Calculated properties

one-shot HSE06 on r²SCAN+rVV10 orbitals and geometries gives a free-standing (110) film of 8 cation layers cut from monoclinic (P21/c) HfO2 (with 5 H2O taken up on each face per 38 Å² cell) (remark: not checked against measurements; some molecules are loosely bound and turn easily; sensitive to the arrangement of H) a change in ionisation energy from the bare film (from the bulk band edge, mean of both faces) of 0.50 eV.

one-shot HSE06 on r²SCAN+rVV10 orbitals and geometries gives a substrate-free Hf0.5Zr0.5O2 film with a thickness of 6 cation layers, cut parallel to the (100) plane of the polar Pca21 crystal (1:1 replacement of O with NH on both faces, 1 per face per 26 Å² cell, Hf and Zr occupying alternate planes, polar along c) (remark: not checked against measurements; sensitive to the arrangement of H) a change in ionisation energy from the bare film (from the bulk band edge, mean of both faces) of -1.06 eV.

one-shot HSE06 on r²SCAN+rVV10 orbitals and geometries gives a slab model of the monoclinic ZrO2 (-111) surface (P21/c, free-standing, 2 cation layers) (H2O uptake: 4 per 44 Å² per face) (remark: not checked against measurements; some molecules are loosely bound and turn easily; sensitive to the arrangement of H) a change in ionisation energy from the bare film (from the bulk band edge, mean of both faces) of -1.45 eV.

one-shot HSE06 on r²SCAN+rVV10 orbitals and geometries gives a free-standing slab model of the anatase (I41/amd) TiO2 (112) surface containing 6 cation layers (H2O uptake: 2 per 29 Å² per face) (remark: not checked against measurements; sensitive to the arrangement of H) a change in ionisation energy from the bare film (from the bulk band edge, mean of both faces) of -1.59 eV.